First-principles data

HSE06@PBE run on 2H-silicon carbide(101̄0) surface in No. 186, 5.3 Å film, hydrogen-capped finished: calculated band gap = 4.46 eV [expt.: bulk SiC (2H, P63mc): band gap 3.2 eV]
DFT (LDA) run on ordered CrICl₀.₅Br₁.₅, free-standing 2D crystal (remark: doubtful) finished: E_vac − E_VBM = 6.22 eV